Relaxed structures from a DFT study of N on O's site near the interface of Al2O3 on Al0.25Ga0.75N(0001)

They can include metastable forms and reference structures, such as a clean host or a free molecule. Learned potentials proposed many of the starting structures, and made any amorphous part.

A periodic cell (Al71Ga56H4N76O78, charge +2, net moment 1 μB), relaxed in r2SCAN:
285
Lattice="11.4785 0 0 -0.4415 11.47 0 -0.3357 -0.4538 23.5157" pbc="T T T"
N 3.473 0.87 0.02
N 5.551 3.169 0.026
N 2.505 3.993 0.134
N 7.811 5.48 0.061
N 0.783 10.071 0.065
N 0.338 1.67 0.202
N 8.704 2.389 0.158
N 10.927 4.782 0.152
N 4.685 6.277 0.2
N 6.895 8.581 0.181
N 6.518 0.153 0.315
N 1.713 7.068 0.29
N 10.012 7.83 0.339
N 3.926 9.314 0.259
N 9.093 10.906 0.334
Al 5.157 1.444 0.733
Ga 2.163 2.166 0.734
Ga 7.329 3.704 0.698
Ga 10.457 2.986 0.771
Ga 4.299 4.454 0.78
Ga 1.203 5.247 0.834
Ga 9.541 5.99 0.831
Ga 6.513 6.755 0.787
Ga 2.546 10.609 0.774
Ga 10.938 11.325 0.811
Al 8.266 0.708 0.888
Al 3.464 7.561 0.86
Ga 0.332 8.337 0.865
Ga 8.64 9.081 0.913
Al 5.645 9.827 0.865
N 5.163 1.388 2.672
N 2.145 2.162 2.705
N 10.506 2.959 2.716
N 7.386 3.719 2.688
N 4.307 4.482 2.732
N 6.51 6.79 2.737
N 3.388 7.549 2.743
N 5.65 9.884 2.749
N 2.543 10.66 2.729
N 8.231 0.676 2.763
N 1.23 5.296 2.777
N 9.597 6.004 2.775
N 0.383 8.296 2.802
N 8.713 9.082 2.824
N 10.941 11.362 2.752
Al 6.495 0.176 3.341
Al 3.437 0.925 3.339
Ga 5.63 3.186 3.327
Ga 0.36 1.688 3.359
Ga 8.725 2.467 3.358
Ga 2.541 3.967 3.353
Ga 10.94 4.738 3.389
Ga 7.818 5.494 3.365
Ga 4.743 6.275 3.364
Al 1.675 7.038 3.388
Ga 10.059 7.8 3.39
Ga 6.941 8.571 3.411
Ga 3.862 9.355 3.354
Ga 0.799 10.105 3.401
Ga 9.155 10.884 3.393
N 6.525 0.173 5.241
N 3.413 0.894 5.257
N 0.322 1.72 5.318
N 8.788 2.474 5.315
N 5.651 3.213 5.285
N 2.552 3.975 5.307
N 10.933 4.702 5.349
N 7.815 5.541 5.317
N 4.801 6.31 5.323
N 1.671 7.031 5.287
N 10.042 7.835 5.342
N 3.846 9.379 5.305
N 0.832 10.12 5.349
N 9.178 10.835 5.345
N 6.995 8.556 5.362
Ga 8.292 0.676 5.915
Ga 5.186 1.427 5.897
Ga 2.11 2.19 5.943
Al 10.511 2.954 5.944
Ga 7.424 3.731 5.917
Ga 4.328 4.502 5.898
Ga 9.611 6.022 5.918
Al 6.539 6.802 5.914
Ga 3.436 7.576 5.923
Ga 0.355 8.322 5.942
Al 8.742 9.084 5.928
Ga 5.641 9.863 5.91
Al 2.561 10.629 5.919
Ga -0.082 -0.085 5.951
Ga 1.229 5.251 5.952
N 4.292 4.495 7.849
N 6.56 6.807 7.807
N 8.776 9.101 7.829
N 2.594 10.61 7.821
N -0.035 -0.047 7.913
N 8.307 0.705 7.875
N 5.19 1.449 7.851
N 2.089 2.236 7.933
N 10.517 2.905 7.86
N 7.465 3.705 7.875
N 1.27 5.224 7.939
N 9.639 6.013 7.864
N 3.451 7.62 7.886
N 0.373 8.314 7.902
N 5.607 9.872 7.861
Ga 5.662 3.237 8.433
Ga 4.787 6.299 8.411
Ga 6.986 8.621 8.432
Ga 6.531 0.189 8.484
Ga 3.432 0.922 8.49
Al 0.359 1.694 8.515
Al 8.766 2.443 8.453
Al 2.595 3.98 8.485
Ga 10.925 4.72 8.492
Ga 7.869 5.525 8.471
Ga 1.701 7.043 8.512
Ga 10.075 7.792 8.494
Al 3.881 9.382 8.463
Ga 0.835 10.106 8.513
Ga 9.217 10.892 8.483
N 8.797 2.454 10.343
N 4.813 6.282 10.338
N 6.501 0.201 10.446
N 5.659 3.277 10.38
N 2.678 4.006 10.429
N 7.86 5.545 10.438
N 6.978 8.706 10.376
N 3.891 9.424 10.367
N 9.254 10.9 10.438
N 3.427 0.896 10.472
N 0.353 1.7 10.472
N 10.891 4.691 10.473
N 1.722 7.016 10.526
N 10.091 7.761 10.453
N 0.892 10.075 10.485
Ga 7.46 3.721 10.921
Ga 1.226 5.189 10.92
Ga 6.551 6.877 10.949
Ga 3.542 7.608 10.944
Ga 5.19 1.514 11.001
Ga 2.144 2.222 11.002
Al 10.478 2.917 11.002
Al 4.439 4.564 10.972
Ga 8.79 9.125 10.971
Al 5.635 9.916 10.976
Ga -0.019 -0.147 11.136
Ga 8.306 0.678 11.071
Ga 0.37 8.296 11.077
Al 2.598 10.613 11.103
Ga 9.584 6.013 11.18
H 8.285 0.656 12.608
O 4.837 4.75 12.742
O 6.689 7.348 12.727
O 3.974 7.509 12.746
O 5.407 9.923 12.73
O 4.883 2.035 12.84
O 10.467 2.892 12.828
O 7.473 3.46 12.792
O 0.926 4.996 12.809
O 9.16 9.014 12.813
O 2.655 10.818 12.908
O 2.004 2.404 12.969
O 0.314 8.017 12.994
O -0.182 10.855 12.972
O 9.136 6.146 13.091
Al 8.235 7.722 13.536
Al 0.595 3.366 13.559
Al 5.818 3.412 13.626
Al 1.03 6.549 13.648
Al 4.15 6.058 13.73
Al 5.402 8.325 13.684
Al 8.88 2.93 13.806
Al 4.237 10.736 13.825
Al 3.475 2.142 13.946
Al 10.67 9.354 13.864
Al 1.66 -0.238 14.174
O 2.556 6.167 14.521
O 8.764 1.344 14.633
O 5.588 0.434 14.813
O 6.999 8.584 14.751
O 4.27 3.489 14.867
Al 9.24 5.818 14.899
O 5.19 6.779 14.898
O 4.274 9.305 14.865
O 3.142 0.72 14.992
O 9.508 4.057 15.042
O 0.488 0.851 15.067
O 6.885 2.983 15.1
N -0.041 6.078 15.105
O 9.453 7.621 15.088
O 0.758 9.724 15.102
O 9.521 10.217 15.101
Al 10.211 0.469 15.248
O 0.67 3.399 15.31
Al 7.108 1.098 15.434
O 7.509 5.762 15.652
Al 8.04 9.564 15.832
Al 6.52 7.263 16.03
Al 10.943 4.454 16.21
O 0.63 5.983 16.329
Al 2.41 6.346 16.264
Al 4.528 0.765 16.36
Al 7.3 4.131 16.399
O 7.3 11.039 16.392
Al 0.554 1.915 16.583
Al 4.266 3.842 16.616
Al 3.987 9.025 16.551
O 2.421 8.07 16.655
O 10.318 1.255 16.797
Al 0.948 9.185 16.757
O 9.724 5.733 16.933
O 6.17 1.373 17.021
Al 9.545 7.507 17.02
O 7.907 8.219 17.028
O 3.777 2.248 17.159
O 3.137 5.102 17.227
O 5.247 7.91 17.203
O 5.807 4.392 17.341
O 10.804 8.732 17.319
O 3.933 10.663 17.28
O -0.229 3.373 17.561
O 8.502 3.684 17.641
Al 7.143 0.28 17.927
O 1.49 1.313 18.011
Al 9.585 2.329 17.983
O 1.54 9.808 18.341
Al 9.033 5.239 18.625
O 8.46 1.091 18.666
Al 3.233 2.218 18.853
O 9.657 7.17 18.932
Al 5.017 7.567 18.937
Al 10.251 9.206 19.023
Al 1.501 -0.094 19.122
O 5.875 10.685 19.065
O 2.055 3.592 19.193
Al 5.795 4.541 19.201
Al 2.831 5.227 19.249
O 1.565 6.555 19.188
O 3.688 8.718 19.205
O 8.652 10.018 19.196
Al 4.059 10.557 19.222
O -0.655 10.915 19.188
O 4.542 5.912 19.276
Al 0.233 3.366 19.367
O 3.368 0.504 19.477
O 10.527 2.05 19.504
O 10.617 4.861 19.465
Al 1.902 8.361 19.505
Al 9.816 0.367 19.592
O 4.724 3.149 19.572
O 7.485 5.096 19.574
Al -0.254 6.585 19.745
Al 7.08 9.574 19.708
O 6.456 7.982 19.783
O 0.102 8.425 19.971
O 1.561 -0.382 21.024
O 6.692 2.007 21.215
O 0.504 3.537 21.226
O 2.957 5.065 21.164
O 3.951 10.499 21.181
O 9.255 0.507 21.302
O 2.032 8.532 21.327
O 3.336 2.187 21.433
O 5.736 4.682 21.357
Al 5.181 2.811 21.46
O 8.912 3.763 21.474
O 10.774 6.269 21.481
O 7.201 9.652 21.478
Al 3.148 0.352 21.57
Al 7.556 5.03 21.55
O 7.98 6.824 21.599
O 4.784 7.543 21.576
O 9.982 9.177 21.608
Al 0.455 9.487 21.648
Al 8.307 2.026 21.784
Al 2.193 3.554 21.779
Al 10.559 4.45 21.786
Al 6.587 7.975 21.757
Al 4.404 5.809 21.858
Al 3.638 8.901 21.919
Al 9.58 7.448 22.037
Al 8.706 10.373 22.037
H -0.006 1.195 22.696
H 6.213 -0.321 22.805
H 1.347 6.631 22.785

A periodic cell (Al71Ga56H4N76O78, charge -1), relaxed in r2SCAN:
285
Lattice="11.4785 0 0 -0.4415 11.47 0 -0.3357 -0.4538 23.5157" pbc="T T T"
N 3.479 0.88 0.01
N 5.564 3.164 0.039
N 0.796 10.073 0.045
N 2.521 3.997 0.111
N 10.939 4.769 0.131
N 7.82 5.467 0.079
N 0.348 1.671 0.192
N 8.712 2.385 0.155
N 4.691 6.279 0.209
N 6.905 8.579 0.195
N 3.942 9.32 0.25
N 6.527 0.153 0.315
N 1.727 7.07 0.284
N 10.02 7.833 0.265
N 9.109 10.911 0.323
Al 5.161 1.444 0.725
Ga 2.173 2.174 0.715
Ga 7.335 3.696 0.702
Ga 2.557 10.612 0.749
Ga 10.466 2.987 0.759
Ga 4.309 4.452 0.77
Ga 1.211 5.246 0.808
Ga 9.561 5.999 0.792
Ga 6.522 6.751 0.785
Al 3.472 7.571 0.848
Ga 0.327 8.334 0.825
Ga 10.954 11.324 0.793
Al 8.276 0.703 0.878
Ga 8.664 9.073 0.879
Al 5.655 9.826 0.861
N 5.163 1.386 2.668
N 2.146 2.164 2.691
N 10.508 2.959 2.707
N 7.389 3.715 2.692
N 4.307 4.482 2.725
N 9.603 6.008 2.75
N 6.513 6.788 2.736
N 3.389 7.555 2.732
N 5.652 9.887 2.746
N 2.544 10.663 2.711
N 10.944 11.364 2.737
N 8.233 0.673 2.754
N 1.232 5.296 2.757
N 0.381 8.298 2.774
N 8.72 9.081 2.801
Al 6.495 0.178 3.338
Al 3.434 0.926 3.332
Ga 5.627 3.186 3.323
Ga 2.54 3.969 3.346
Ga 3.86 9.36 3.347
Ga 0.361 1.689 3.353
Ga 8.729 2.464 3.355
Ga 10.941 4.741 3.376
Ga 7.826 5.495 3.356
Ga 4.741 6.277 3.354
Al 1.672 7.041 3.368
Ga 10.061 7.799 3.377
Ga 6.947 8.573 3.397
Ga 0.801 10.105 3.385
Ga 9.16 10.882 3.383
N 6.52 0.179 5.234
N 3.402 0.895 5.247
N 0.314 1.72 5.307
N 8.785 2.474 5.307
N 5.641 3.212 5.275
N 2.543 3.974 5.293
N 10.927 4.703 5.333
N 7.811 5.542 5.308
N 4.792 6.311 5.307
N 1.664 7.034 5.264
N 10.034 7.834 5.326
N 6.989 8.559 5.346
N 3.836 9.385 5.294
N 0.826 10.124 5.33
N 9.174 10.836 5.334
Ga 8.287 0.68 5.921
Ga 5.173 1.428 5.903
Al 10.506 2.956 5.948
Ga 7.414 3.727 5.915
Ga 4.318 4.504 5.898
Ga 9.608 6.021 5.923
Al 6.528 6.805 5.904
Ga 3.427 7.579 5.918
Ga 0.35 8.326 5.931
Al 8.736 9.085 5.923
Ga 5.631 9.867 5.908
Al 2.55 10.632 5.924
Ga -0.085 -0.084 5.959
Ga 2.099 2.192 5.952
Ga 1.223 5.254 5.951
N 5.165 1.449 7.844
N 4.276 4.497 7.835
N 6.534 6.812 7.787
N 8.76 9.105 7.814
N 5.589 9.879 7.849
N 2.572 10.61 7.82
N -0.044 -0.046 7.913
N 8.296 0.715 7.872
N 2.066 2.236 7.922
N 10.507 2.907 7.854
N 7.445 3.696 7.859
N 1.26 5.231 7.917
N 9.627 6.01 7.864
N 3.439 7.626 7.866
N 0.359 8.32 7.872
Ga 4.762 6.3 8.424
Ga 6.967 8.625 8.431
Ga 6.512 0.198 8.493
Ga 3.403 0.927 8.522
Al 8.759 2.456 8.471
Ga 5.637 3.235 8.452
Al 2.576 3.98 8.499
Ga 10.929 4.716 8.516
Ga 7.836 5.52 8.453
Ga 1.684 7.055 8.517
Ga 10.072 7.802 8.491
Al 3.862 9.384 8.473
Ga 0.818 10.094 8.546
Ga 9.204 10.896 8.489
Al 0.342 1.696 8.553
N 4.776 6.283 10.344
N 6.488 0.212 10.433
N 8.791 2.482 10.354
N 5.623 3.275 10.378
N 2.661 4.002 10.4
N 7.806 5.539 10.389
N 10.082 7.777 10.431
N 6.95 8.714 10.36
N 3.868 9.427 10.365
N 9.231 10.905 10.429
N 3.382 0.895 10.474
N 0.318 1.695 10.491
N 10.903 4.697 10.483
N 1.708 7.047 10.474
N 0.858 10.043 10.506
Ga 7.415 3.721 10.953
Al 4.396 4.556 11
Ga 1.26 5.232 10.977
Ga 6.513 6.881 10.952
Ga 3.502 7.611 10.98
Ga 8.767 9.129 10.962
Al 5.606 9.934 10.987
Ga 8.29 0.696 11.059
Ga 5.149 1.508 11.062
Ga 2.116 2.242 11.098
Al 10.474 2.933 11.084
Ga 9.559 6.015 11.071
Al 2.56 10.613 11.121
Ga -0.04 -0.161 11.17
Ga 0.36 8.244 11.19
H 8.318 0.694 12.596
O 6.592 7.426 12.705
O 5.334 10.002 12.724
O 7.371 3.398 12.798
O 4.774 4.726 12.758
O 1.172 5.136 12.781
O 3.912 7.51 12.776
O 9.095 9.024 12.787
O 4.864 1.86 12.857
O 1.846 2.497 12.939
O 10.38 2.973 12.905
O 8.93 6.144 12.858
O 2.572 10.789 12.911
O -0.235 10.77 12.977
O 0.228 7.887 13.082
Al 8.152 7.735 13.499
Al 5.637 3.266 13.638
Al 0.522 3.718 13.745
Al 5.304 8.388 13.689
Al 8.764 2.829 13.794
Al 4.077 6.047 13.776
Al 4.163 10.912 13.817
Al 10.636 9.243 13.889
Al 0.806 6.441 14.111
Al 1.171 11.136 14.192
Al 2.846 2.375 14.413
Al 9.364 5.675 14.484
O 8.705 1.268 14.666
N -0.351 5.113 14.708
O 2.554 6.071 14.65
O 6.99 8.629 14.739
O 9.57 7.53 14.84
O 4.248 9.407 14.844
O 5.592 0.417 14.917
O 4.181 3.517 14.877
O 5.175 6.828 14.899
O 3.109 0.68 15.031
O 0.439 0.746 15.097
O 6.737 2.93 15.11
O 0.725 9.66 15.107
O 9.481 10.168 15.132
O 9.06 3.937 15.193
Al 10.185 0.426 15.291
O 1.422 3.05 15.307
Al 7.069 1.126 15.502
O 7.605 5.852 15.539
Al 7.983 9.602 15.863
O 0.684 7.107 16
Al 6.573 7.265 15.975
Al 7.444 4.179 16.232
Al 10.577 4.524 16.317
Al 2.327 6.472 16.329
Al 4.537 0.793 16.381
Al 0.65 1.902 16.544
Al 4.117 9.104 16.538
O 7.286 11.053 16.485
Al 4.268 3.929 16.601
Al 9.718 7.558 16.627
Al 0.952 8.832 16.658
O 10.322 1.345 16.78
O 2.718 8.109 16.844
O 8.065 8.179 16.927
O 6.173 1.411 17.108
O 3.799 2.303 17.15
O 9.841 5.899 17.169
O 5.42 8.024 17.213
O 5.879 4.458 17.251
O 3.095 5.159 17.271
O 4.015 10.707 17.339
O -0.114 3.448 17.444
O 10.739 8.748 17.401
O 8.598 3.808 17.663
Al 7.14 0.316 17.996
O 1.518 1.314 18.035
Al 9.567 2.37 17.989
O 1.548 9.749 18.301
O 8.472 1.14 18.701
Al 3.239 2.216 18.827
Al 9.062 5.427 18.761
Al 5.071 7.599 18.902
Al 1.501 -0.162 19.061
Al 5.838 4.556 19.087
Al 10.202 9.127 19.069
O 2.096 3.6 19.214
Al 2.874 5.249 19.199
O 1.601 6.569 19.204
O 8.638 10.053 19.226
Al 4.09 10.577 19.236
O 5.899 10.734 19.155
O -0.655 10.883 19.212
Al 0.283 3.377 19.31
O 4.602 5.935 19.254
O 3.77 8.745 19.304
O 10.572 2.075 19.446
O 9.63 7.187 19.384
O 3.402 0.515 19.488
O 4.767 3.183 19.541
O 10.67 4.857 19.536
Al 1.955 8.389 19.471
Al 9.849 0.376 19.572
O 7.478 5.109 19.616
Al -0.175 6.6 19.832
O 6.487 7.997 19.81
Al 7.084 9.598 19.752
O 0.162 8.446 20.004
O 1.594 -0.385 21.006
O 2.981 5.082 21.15
O 6.706 2.009 21.22
O 0.534 3.48 21.218
O 3.989 10.533 21.219
O 9.291 0.53 21.297
O 2.075 8.533 21.33
O 3.384 2.205 21.427
Al 5.201 2.838 21.425
O 5.735 4.671 21.423
Al 3.169 0.366 21.538
O 8.925 3.761 21.478
O 7.22 9.652 21.519
Al 7.542 5.012 21.565
O 10.897 6.245 21.571
O 7.966 6.792 21.643
O 4.818 7.537 21.608
O 9.999 9.19 21.591
Al 0.489 9.483 21.609
Al 2.222 3.56 21.74
Al 10.6 4.431 21.739
Al 8.323 2.03 21.778
Al 6.606 7.966 21.768
Al 4.419 5.812 21.862
Al 9.604 7.427 21.912
Al 3.675 8.91 21.893
Al 8.74 10.384 22.021
H 0.005 1.203 22.685
H 6.212 -0.324 22.805
H 1.356 6.63 22.78

A periodic cell (Al71Ga56H4N76O78, net moment 1 μB), relaxed in r2SCAN:
285
Lattice="11.4785 0 0 -0.4415 11.47 0 -0.3357 -0.4538 23.5157" pbc="T T T"
N 3.492 0.891 0.016
N 5.575 3.183 0.041
N 2.528 4.007 0.123
N 10.946 4.8 0.122
N 7.839 5.499 0.069
N 0.801 10.093 0.062
N 0.355 1.688 0.197
N 8.721 2.404 0.152
N 4.706 6.295 0.205
N 6.918 8.598 0.187
N 6.535 0.169 0.317
N 1.733 7.086 0.281
N 10.036 7.848 0.333
N 3.947 9.333 0.257
N 9.111 10.925 0.331
Al 5.174 1.463 0.729
Ga 2.182 2.184 0.722
Ga 7.347 3.723 0.69
Ga 10.473 3.01 0.752
Ga 4.321 4.469 0.77
Ga 1.218 5.26 0.809
Ga 9.566 6.005 0.815
Ga 6.535 6.768 0.782
Al 3.484 7.579 0.848
Ga 2.565 10.629 0.76
Ga 10.955 11.344 0.804
Al 8.282 0.725 0.882
Ga 0.352 8.357 0.854
Ga 8.663 9.098 0.904
Al 5.664 9.842 0.861
N 5.171 1.401 2.673
N 2.153 2.177 2.698
N 10.515 2.977 2.705
N 7.397 3.733 2.689
N 4.315 4.497 2.729
N 6.521 6.806 2.737
N 3.397 7.567 2.735
N 5.66 9.901 2.748
N 2.551 10.677 2.721
N 10.948 11.379 2.748
N 8.24 0.691 2.76
N 1.238 5.311 2.76
N 9.61 6.02 2.768
N 0.393 8.314 2.795
N 8.723 9.099 2.819
Al 6.503 0.192 3.341
Al 3.443 0.94 3.335
Ga 5.639 3.201 3.322
Ga 2.548 3.983 3.344
Ga 3.869 9.373 3.347
Ga 0.366 1.706 3.353
Ga 8.735 2.483 3.355
Ga 10.949 4.753 3.381
Ga 7.83 5.509 3.36
Ga 4.752 6.291 3.354
Al 1.682 7.053 3.377
Ga 10.068 7.814 3.383
Ga 6.95 8.587 3.407
Ga 0.808 10.124 3.396
Ga 9.163 10.901 3.392
N 6.526 0.19 5.241
N 3.41 0.907 5.253
N 0.317 1.733 5.311
N 8.789 2.487 5.314
N 5.651 3.224 5.28
N 2.549 3.986 5.297
N 10.932 4.715 5.341
N 7.815 5.554 5.314
N 4.801 6.324 5.311
N 1.669 7.045 5.275
N 10.038 7.849 5.334
N 3.844 9.398 5.298
N 0.83 10.138 5.342
N 9.176 10.85 5.345
N 6.993 8.572 5.357
Ga 8.29 0.692 5.927
Ga 5.181 1.44 5.903
Ga 2.103 2.201 5.944
Al 10.51 2.968 5.949
Ga 7.422 3.743 5.92
Ga 4.326 4.516 5.889
Ga 1.228 5.264 5.95
Ga 9.61 6.036 5.92
Al 6.536 6.816 5.91
Ga 3.435 7.592 5.914
Ga 0.351 8.338 5.935
Al 8.739 9.097 5.93
Ga 5.638 9.879 5.913
Al 2.557 10.644 5.923
Ga -0.085 -0.069 5.959
N 4.284 4.507 7.831
N 6.545 6.821 7.798
N 8.762 9.113 7.825
N 2.578 10.622 7.822
N -0.048 -0.033 7.918
N 8.297 0.722 7.887
N 5.171 1.459 7.854
N 2.069 2.24 7.923
N 10.509 2.918 7.861
N 7.453 3.712 7.875
N 1.262 5.237 7.927
N 9.627 6.025 7.862
N 3.445 7.637 7.866
N 0.357 8.331 7.883
N 5.596 9.89 7.861
Ga 5.643 3.248 8.441
Ga 4.771 6.312 8.412
Ga 6.972 8.633 8.44
Ga 6.514 0.206 8.502
Ga 3.407 0.936 8.511
Al 0.342 1.705 8.545
Al 8.763 2.462 8.472
Al 2.587 3.981 8.475
Ga 10.915 4.734 8.506
Ga 7.851 5.537 8.472
Ga 1.691 7.068 8.499
Ga 10.066 7.806 8.503
Al 3.868 9.394 8.468
Ga 0.818 10.113 8.529
Ga 9.205 10.899 8.499
N 4.784 6.293 10.332
N 8.799 2.483 10.36
N 5.625 3.284 10.379
N 2.674 3.993 10.384
N 7.826 5.553 10.422
N 10.072 7.776 10.449
N 6.949 8.716 10.375
N 3.869 9.433 10.364
N 9.229 10.902 10.444
N 6.478 0.221 10.464
N 3.384 0.907 10.482
N 0.319 1.705 10.499
N 10.887 4.717 10.478
N 1.708 7.048 10.472
N 0.863 10.07 10.491
Ga 7.425 3.731 10.927
Ga 1.251 5.216 10.87
Ga 5.142 1.527 11.028
Al 4.403 4.575 10.983
Ga 6.518 6.883 10.961
Ga 3.51 7.616 10.962
Ga 8.761 9.125 10.995
Al 5.607 9.926 10.994
Ga 8.296 0.699 11.071
Ga 2.102 2.248 11.069
Al 10.481 2.955 11.064
Ga 0.353 8.284 11.124
Al 2.565 10.616 11.108
Ga -0.046 -0.161 11.181
Ga 9.552 6.03 11.183
H 8.323 0.686 12.605
O 4.779 4.772 12.744
O 1.204 5.01 12.698
O 6.613 7.373 12.725
O 5.343 9.934 12.734
O 7.369 3.382 12.764
O 3.901 7.5 12.762
O 9.086 8.982 12.817
O 4.766 2.027 12.853
O 10.447 3.018 12.895
O 2.597 10.795 12.902
O 1.904 2.444 12.995
O 8.999 6.127 13.014
O 0.271 7.937 13.015
O -0.234 10.761 12.987
Al 5.72 3.394 13.631
Al 8.169 7.678 13.56
Al 0.579 3.6 13.7
Al 0.908 6.434 13.732
Al 5.336 8.323 13.698
Al 8.798 2.881 13.765
Al 4.041 6.053 13.78
Al 4.17 10.76 13.841
Al 10.592 9.222 13.933
Al 3.349 2.17 13.988
Al 1.158 11.16 14.183
O 8.717 1.304 14.627
N -0.325 5.451 14.623
O 2.468 6.193 14.619
O 5.573 0.408 14.826
O 4.167 3.543 14.842
Al 9.322 5.746 14.826
O 6.967 8.589 14.76
O 5.128 6.798 14.91
O 4.237 9.32 14.866
O 3.131 0.681 14.986
O 9.544 7.643 15.008
O 0.464 0.784 15.085
O 6.706 2.922 15.097
O 9.046 3.974 15.084
O 0.758 9.649 15.114
O 9.492 10.209 15.112
Al 10.185 0.457 15.263
Al 7.07 1.099 15.444
O 0.9 3.311 15.431
O 7.52 5.859 15.552
Al 8.024 9.555 15.843
Al 6.516 7.257 16.016
Al 7.502 4.146 16.203
Al -0.148 4.672 16.32
Al 4.534 0.758 16.362
Al 2.362 6.347 16.378
O 7.295 11.028 16.414
Al 0.574 1.903 16.574
Al 4.348 3.867 16.586
Al 4.02 9.032 16.554
O 2.503 8.093 16.73
O 10.322 1.274 16.798
O 0.714 6.127 16.76
Al 0.986 9.121 16.77
O 9.724 5.712 16.878
Al 9.626 7.49 16.928
O 6.163 1.347 17.049
O 7.971 8.197 17.005
O 3.817 2.268 17.131
O 5.924 4.423 17.239
O 5.301 7.951 17.221
O 3.25 5.118 17.279
O 10.81 8.775 17.309
O 3.954 10.664 17.301
O -0.211 3.398 17.57
O 8.487 3.694 17.685
Al 7.172 0.291 17.94
O 1.525 1.319 18.015
Al 9.612 2.377 17.967
O 1.57 9.808 18.36
Al 9.065 5.247 18.575
O 8.489 1.108 18.669
Al 3.258 2.23 18.81
O 9.718 7.16 18.907
Al 5.062 7.582 18.941
Al 10.269 9.196 18.993
Al 1.522 -0.093 19.115
Al 5.878 4.546 19.059
O 5.903 10.703 19.089
O 2.096 3.595 19.21
Al 2.911 5.225 19.232
O 8.679 10.026 19.217
Al 4.088 10.571 19.218
O -0.631 10.916 19.193
O 4.633 5.92 19.299
O 1.656 6.562 19.308
O 3.739 8.731 19.263
Al 0.269 3.369 19.353
O 3.406 0.526 19.482
O 10.56 2.059 19.5
O 4.778 3.19 19.532
O 10.635 4.856 19.505
Al 1.944 8.367 19.52
Al 9.848 0.385 19.576
O 7.515 5.128 19.582
Al -0.199 6.587 19.718
Al 7.106 9.595 19.72
O 6.491 8.004 19.805
O 0.128 8.439 19.971
O 1.588 -0.352 21.026
O 6.706 1.995 21.221
O 0.538 3.534 21.227
O 3.021 5.056 21.169
O 3.986 10.527 21.197
O 9.287 0.525 21.3
O 2.053 8.572 21.346
O 3.394 2.21 21.434
Al 5.216 2.851 21.418
O 5.777 4.679 21.421
O 8.925 3.769 21.475
Al 7.577 5.046 21.52
O 10.815 6.292 21.476
O 7.224 9.673 21.494
Al 3.185 0.378 21.551
O 8.01 6.841 21.61
O 4.817 7.556 21.598
O 10.011 9.194 21.622
Al 0.474 9.51 21.629
Al 10.582 4.468 21.726
Al 8.326 2.037 21.77
Al 2.231 3.564 21.757
Al 6.616 7.99 21.756
Al 4.453 5.814 21.852
Al 3.669 8.92 21.908
Al 9.617 7.461 22.023
Al 8.736 10.392 22.029
H 0.012 1.212 22.69
H 6.227 -0.303 22.806
H 1.364 6.654 22.776
